HISS predicts that a Si vacancy near the SiO2 interface with fully relaxed (001)-oriented Si0.25Ge0.75 (1.0 Å into the Si0.25Ge0.75 from interface 1, at a site bonded to 1 Ge + 1 O + 2 Si) (remark: one site in one model; one charge is only metastable; includes a wider rearrangement of the stack; its rebonding leaves an atom further out short of a bond; the same calculation in HSE06 missed its lab check) has a +2/+1 trap level above the Si0.25Ge0.75 valence band edge of -0.64 eV.